Ba2MgH6 (P-3m1) was studied in DFT-HSE06, where its theoretical E_gap equals 3.88 eV. Within PET-MAD, by classical dynamics, GaCs2F5 (No. 123) (element: F, temperature: 800, vacancies: 0) (remark: an upper limit) is found to have a log₁₀ Dtr of F in the defect-free crystal at 800 K (uMLIP-MD, value or upper bound) of -8.16 cm²/s and a log10 of the F-ion conductivity (or its upper bound) at 800 K in the defect-free crystal from MD with a universal machine-learning potential of -3.36 S/cm. Within r2SCAN+rVV10, ThTeS (No. 189) is found to have an atomic volume of 26.1 Å3/atom. SnNa2Te2 (No. 62) was studied in DFT-HSE06, where its theoretical minimum direct band gap equals 1.77 eV. the NV⁻ center in 3C-SiC with Sn at a side site and Ge at a back site under (+2, +2, 0)% strain was studied in r2SCAN energies of spin-polarised determinants, where its energy of the singlet state above the triplet equals 0.13 eV. The (101) facet of SnAuBa (No. 62) was studied in DFT-PBE, where its E_surf equals 0.35 J/m². MgK2SiTe4 (No. 121) was studied in DFT-r2SCAN, where its net magnetization equals 0.00 μ_B/atom. SiO2: α-quartz with 3 C added, structure 5b93e0 was studied in PBEsol, where its energy difference ΔE with respect to the starting configuration equals -1.14 eV.